Ga3AlP2As2 in R3m, (11-20) surface, 7.9 Å film / r²SCAN / electron affinity: 4.12 eV
Sc2Se2Te in R-3m, freestanding sheet, 1-layer slab / rVV10 / electron affinity: 4.71 eV
lanthanum silver oxysulfide (LaAgOS) in P4/nmm, (100) facet, 8.2 Å thick layer / r²SCAN / electron affinity: 2.54 eV
BiCuSeO in P4/nmm, (100) surface, 7.9 Å film / HSEsol / electron affinity: 3.76 eV